Simulation summary

Within DFT-PBE, manganese-site cobalt (3-fold site) in Mn2RuPtP2 [Pmn2_1, no. 31] (25% Co) is found to have a DOS within ~0.4 eV of EF of 0.498 states/eV per atom, a spin polarisation near the Fermi level of -23.47 %, a total magnetic moment per cell of 10.12 μ_B and a largest on-site spin moment of 3.071 μ_B.
GeSi3C3Sn [P3m1, no. 156] was studied in DFT-PBE, where its a-axis length equals 3.396 angstrom and its lattice parameter c equals 11.48 angstrom.
Within DFT (LDA), the (010) surface of ordered GeS0.2Se0.4Te0.4 [Cm, no. 8] (4.0 Å film) (remark: doubtful: it includes the strain energy of another functional's geometry) is found to have a specific surface energy of 0.43 J/m2.
Within RPBE, a neutral N vacancy in HfWCN [P3m1] (36-atom cell) is found to have a DOS within ~0.4 eV of EF of 0.399 states/eV per atom.
NiCu5 [C2/m] was studied in MEAM (force field), where its average volume per atom equals 11.6 Å³/atom.
The (010) surface of ordered Sc0.75In0.25N [P2_1/m, no. 11] (6.5 Å film) was studied in PET-OMat-S (machine-learned potential), where its specific surface energy equals 2.10 J/m2.
Within DFT-PBE, the (10-10) surface of wurtzite aluminum nitride (10.8 Å film) (remark: doubtful: it includes the strain energy of another functional's geometry) is found to have a specific surface energy of 2.20 J/m2.
A neutral tantalum vacancy in AlTaCSi [R3m, no. 160] (28-atom cell, from the pure elements) was studied in DFT-PBEsol, where its formation energy equals 3.71 eV.
CuGaAsCl [Cc, no. 9] was studied in DFT-PBE, where its formation energy per atom equals -0.31 eV atom⁻¹.
The (010) surface of Al2Se3 [Cc] (10.0 Å film) was studied in DFT (r2SCAN), where its specific surface energy equals 0.48 J/m2.
The (001) surface of rock-salt TiN [Fm-3m] (12.6 Å film) was studied in DFT-PBEsol, where its work function Φ equals 2.96 eV. When TiN (Fm-3m) is measured, the work function is 3.74 eV.
Within PBEsol+D3, the (001) surface of Cs2O [Pnnm] (6.3 Å film) is found to have a CBM depth below vacuum of 0.45 eV. When Cs2O (phase not stated) is measured, the electron affinity is 0.6 eV (layer in Ag-O-Cs photocathode).